DFT results

- monoclinic ordered In1.5Ga2.5C3 (space group Pm, no. 6): PBEsol formation energy 0.76 eV per atom
- monoclinic Ca2MnS3 (space group C2/m, no. 12), at 6 GPa: r2SCAN largest spin moment on one atom 4.352 μB
- ZrTi5S8 (space group Cmmm): GFN1-xTB (tight binding) volume 17.3 Å³ per atom
- tetragonal MnNi5Fe2 (space group I4/mmm, no. 139), -1% biaxial strain in the (001) plane: MEAM (force field) energy relative to the unstrained cell 2.258 meV/atom, mean in-plane stress, positive in tension -3.226 GPa